DFT results

Crystal & Symmetry & Case & Method & Remark & Heat of formation [eV atom⁻¹] & expt. \\
\hline
SnPtS2Se2 & #6 & ultrathin sheet, 1 ML & DFT (LDA) & doubtful: it includes the strain energy of another functional's geometry & -0.39 & - \\
LiAg2 & #10 & - & PBE+D3 & doubtful: it includes the strain energy of another functional's geometry & -0.14 & - \\
ordered Sn0.25Ge0.25Si0.5O2 & #1 & - & RPBE+D3 & - & -2.03 & - \\
chalcopyrite zinc silicon arsenide & - & - & DFT-PBEsol & - & -0.17 & formation enthalpy = -92.9 kJ/mol \\
ordered Sn0.25Si0.25Ge0.5 & #122 & - & DFT (r2SCAN) & - & 0.04 & - \\
rhombohedral antimony triiodide & #148 & ultrathin sheet, 1 ML & PBE+D3(BJ) & - & -0.59 & - \\
NbSSe & P63mc & sheet, 1 layer & PET-MAD-S 1.6 (machine-learned potential) & doubtful: it includes the strain energy of another functional's geometry & -1.08 & - \\
ordered Ba3Sn0.5Si0.5O5 & #121 & - & vdW-DF-cx & doubtful: it includes the strain energy of another functional's geometry & -2.92 & - \\
ordered Zr0.5Ti0.5Si & #31 & - & DFT (r2SCAN) & doubtful: it includes the strain energy of another functional's geometry & -0.87 & - \\
CaCuP & #194 & - & DFT (r2SCAN) & - & -1.00 & - \\
copper zinc germanium selenide (Cu2ZnGeSe4) & #82 & - & DFT (LDA) & - & -0.34 & - \\
Ga2AlPAs2 & #44 & - & DFT-PBEsol & doubtful: it includes the strain energy of another functional's geometry & -0.37 & - \\
HfSnO4 & #11 & - & MACE-MPA-0+D3(BJ) (machine-learned potential) & - & -2.78 & - \\
RhCo4 & #71 & - & DFT-PBEsol & - & 0.06 & - \\
scotlandite (lead sulfite) & - & - & SevenNet-l3i5 (machine-learned potential) & - & -1.30 & PbSO3 (phase not stated): formation enthalpy = -669.9 kJ/mol (298 K) \\
FeB4 & Pnnm & - & DFT (LDA) & doubtful: it includes the strain energy of another functional's geometry & -0.24 & - \\